bare, unpassivated (001) surface of the monoclinic polymorph of HfO2, surface Hf atom (bonded to 4 O, and to Cl of the adsorbate; 0.9 Å below the adsorbate-free surface's top heavy atom) beside reacted SiMe3Cl (split into C3H9Si (on O) and Cl (on Hf)), adsorbed at a surface density of 0.95 × 10¹⁴ per cm²
functional: PBEsol ΔSCF on r2SCAN+rVV10 geometries
remark: its lab check passed, but had no case like this; the surface is metastable, as it has a lower form; its calibration, in a metal, may not carry over; other products may be lower; less sure for a transition metal in a compound
Hf 4f7/2 XPS peak position on a binding-energy scale zeroed at the adsorbate-free surface's vacuum level and calibrated with one measured line: 21.78 eV